Calculated properties

crystal; symmetry; case; method; net magnetic moment [μB/atom]
Ni7Pd5; Cmmm; lattice fixed to that of Co5Ni7; r2SCAN meta-GGA; 0.56
MnCdTe2; Cm; +2% equibiaxial strain in (001), other strain components zero; DFT (PBEsol); 0.00
PdNi2Co; P4/mmm; -; WC; 0.82
CoIr2Y2; Immm; P = 15 GPa; MS1; 0.35